Calculated properties

Compound	Symmetry	System	Functional	Remark	Result	measured
tetragonal Ta2TiWCo8	P-4m2	-	GGA-PBEsol	doubtful: two programs disagree under PBEsol	R at 589 nm 56.84 %; k (589 nm) 3.349; k (193 nm) 2.237	-
monoclinic Mg2LuSbO6	C2/m	-	HSE06+BSE	-	R at 589 nm 10.73 %; optical constant n at 589 nm 1.975	-
tetragonal NbCo3Al2	P4/mmm	-	r2SCAN meta-GGA	-	R at 589 nm 53.18 %; optical constant n at 589 nm 3.321; k (589 nm) 3.115; optical constant n at 193 nm 1.702; k (193 nm) 2.316	-
La2PdAs2	P63/mmc	at 0.5 GPa	GGA-PBEsol	-	R at 589 nm 38.55 %; optical constant n at 589 nm 3.470; k (589 nm) 1.614; optical constant n at 193 nm 1.702; k (193 nm) 2.300	-
tetragonal La2Mg5Si3	P4mm	-	r2SCAN meta-GGA	-	R at 589 nm 51.40 %; optical constant n at 589 nm 3.432; k (589 nm) 2.933; optical constant n at 193 nm 0.819; k (193 nm) 2.088	-
cubic Ir3Cd7	Im-3m	-	GGA-PBEsol	-	R at 589 nm 59.82 %; optical constant n at 589 nm 2.752; k (589 nm) 3.649; optical constant n at 193 nm 1.079; k (193 nm) 1.497	-
monoclinic NiGa2P3	Cm	-	GGA-PBEsol	-	R at 589 nm 47.48 %; optical constant n at 589 nm 1.331; k (589 nm) 2.169; optical constant n at 193 nm 1.430; k (193 nm) 2.427	-
GeSnS2Te2	P-3m1	-	DFT-LDA	-	R at 589 nm 41.58 %; optical constant n at 589 nm 2.889; k (589 nm) 2.158; optical constant n at 193 nm 1.276; k (193 nm) 2.028	-
tetragonal Li8Hg	I4/mmm	-	r2SCAN-L	-	R at 589 nm 86.84 %; optical constant n at 589 nm 0.406; k (589 nm) 3.218; optical constant n at 193 nm 0.592; k (193 nm) 0.863	-
TaRu	P4/mmm	+1.5% uniaxial strain along [001], other dimensions held	WC	-	R at 589 nm 53.90 %; optical constant n at 589 nm 4.476; k (589 nm) 2.975; optical constant n at 193 nm 1.116; k (193 nm) 3.067	-
Ti2Zr2O	P4/mmm	-1.6% biaxial strain in the (110) plane	r2SCAN meta-GGA	-	R at 589 nm 58.47 %; optical constant n at 589 nm 3.346; k (589 nm) 3.652; optical constant n at 193 nm 1.048; k (193 nm) 1.863	-
tetragonal P	P4_2/mnm	-	r2SCAN+D3(BJ)	-	R at 589 nm 65.06 %; optical constant n at 589 nm 4.274; k (589 nm) 4.594; k (193 nm) 2.331	P (I-43m): refractive index 2.1442 (at 589 nm, isotropic form)
tetragonal V4GaPb	P4/mmm	-	r2SCAN meta-GGA	-	R at 589 nm 51.17 %; optical constant n at 589 nm 3.992; optical constant n at 193 nm 1.511; k (193 nm) 2.537	-
monoclinic InNbS3	P2_1/m	-	MS0	-	R at 589 nm 40.88 %; optical constant n at 589 nm 3.587; k (589 nm) 1.797; optical constant n at 193 nm 1.507; k (193 nm) 2.324	-
trigonal ScPbIO6	P312	-	mBJ	-	R at 589 nm 9.943 %; optical constant n at 589 nm 1.921; k (589 nm) 0.000; optical constant n at 193 nm 2.335; k (193 nm) 0.648	-
Mn7Ru	I4/mmm	on the lattice of V7Ru	GGA-PBEsol	-	R at 589 nm 65.37 %; optical constant n at 589 nm 4.066; k (589 nm) 4.615; optical constant n at 193 nm 1.014; k (193 nm) 2.297	-
cubic MgTaRu2	Fm-3m	-	r2SCAN meta-GGA	-	R at 589 nm 50.62 %; optical constant n at 589 nm 4.007; k (589 nm) 2.718; optical constant n at 193 nm 1.276; k (193 nm) 2.631	-
orthorhombic V2MoC2	Cmc2_1	-	r2SCAN meta-GGA	-	R at 589 nm 56.12 %; optical constant n at 589 nm 3.281; k (589 nm) 3.403; optical constant n at 193 nm 2.417; k (193 nm) 2.502	-
orthorhombic Hg3CdS2Se2	Cmm2	-	TM	-	R at 589 nm 29.75 %; optical constant n at 589 nm 3.188; k (589 nm) 0.784; optical constant n at 193 nm 2.097; k (193 nm) 1.480	-
tetragonal W2Ru	I4/mmm	-	r2SCAN+rVV10	-	R at 589 nm 58.82 %; optical constant n at 589 nm 2.931; k (589 nm) 3.608; optical constant n at 193 nm 1.615; k (193 nm) 3.406	-
monoclinic AgAuS2	C2/m	+2.25% biaxial strain in the (010) plane	PBEsol+D3(BJ)	-	R at 589 nm 52.29 %; optical constant n at 589 nm 2.485; k (589 nm) 2.948; optical constant n at 193 nm 1.436; k (193 nm) 2.015	-
orthorhombic SnGe3Se3Te	Amm2	+2% biaxial strain in the (100) plane	GGA-PBEsol	-	R at 589 nm 70.60 %; optical constant n at 589 nm 4.137; k (589 nm) 5.468; optical constant n at 193 nm 1.155; k (193 nm) 2.012	-
CaIrO3-type MgSiO3	-	-2% biaxial strain in the (001) plane	r2SCAN meta-GGA	-	R at 589 nm 7.482 %; optical constant n at 589 nm 1.753; k (589 nm) 0.000; optical constant n at 193 nm 1.942; k (193 nm) 0.007	unstrained MgSiO3 (clinoenstatite): refractive index 1.654 (at 589 nm, single listed index)
tetragonal SrCaRu2O6	P4/mmm	-	mTASK	-	R at 589 nm 5.920 %; optical constant n at 589 nm 0.847; k (589 nm) 0.435; optical constant n at 193 nm 1.729; k (193 nm) 0.992	-